Calculated properties

## neutral complex [Nb(O₂)₂(OH)(H₂O)₃] in water, distorted dodecahedral, singlet, ligand bound by 4 O; ligand, in any protonation state: peroxide
B3LYP-D4/C-PCM with no outer waters results
shortest niobium–ligand oxygen bond distance: 1.968 Å
longest bond length from Nb to the ligand's O: 2.004 Å
Nb–OH bond length: 1.972 Å
min. Nb–water bond length: 2.250 Å
longest Nb–water bond distance: 2.309 Å